{"formula": "InCuBe₂S₄", "sg": "I4̄2m", "xc": "r2SCAN", "E_f [eV per atom]": -0.9}
{"formula": "CaRbCsCl₄", "sg": "I4mm", "xc": "AM05", "electron effective mass m* [m₀]": 0.44}
{"formula": "Al₃Cu₂Ni", "sg": "Cmmm", "case": "lattice fixed to that of PtCu₂Al₃", "xc": "LDA", "DOS near E_F (about ±0.2 eV) [states/eV per atom]": 0.276}
{"formula": "SbAsS₃", "sg": "Pmn2₁", "xc": "PET-OMAD-S+D3(BJ) (machine-learned potential)", "E_f [eV per atom]": -0.3}
{"formula": "ordered In₀.₂Al₀.₈Sb₀.₂As₀.₈", "sg": "Imm2", "case": "(001) biaxial strain, ε = +1%", "xc": "PET-OMat-S (machine-learned potential)", "cell volume per atom [Å³ per atom]": 26}
{"formula": "HfFr₂F₆", "sg": "P3̄m1", "xc": "PBEsol", "C33 [GPa]": 26.76, "C44 [GPa]": 10.31, "ν_H": 0.306, "longitudinal wave speed c_L in a polycrystal [km/s]": 2.278, "polycrystalline transverse sound velocity [km/s]": 1.204, "Debye temperature Θ_D from the average sound velocity [K]": 146.6}
{"formula": "ZrHf₂S₄Te₂", "sg": "P3m1", "case": "4 GPa", "xc": "optB88-vdW", "cell volume per atom [Å³ per atom]": 23}
{"formula": "SnCaSe₂", "sg": "R3̄m", "xc": "mTASK", "reciprocal of the direction-averaged inverse hole effective mass [m₀]": 0.295}